Computed values

| compound | symmetry | functional | VRH shear modulus G [GPa] | polycrystalline Young's modulus (Hill) [GPa] | c$_{11}$ [GPa] | c$_{12}$ [GPa] | c$_{13}$ [GPa] | c$_{33}$ [GPa] |
|---|---|---|---|---|---|---|---|---|
| CaYSbS | P4/mmm | SevenNet-0 (machine-learned potential) | 24.67 | 63.97 | 83.34 | 53.16 | 21.30 | 112.9 |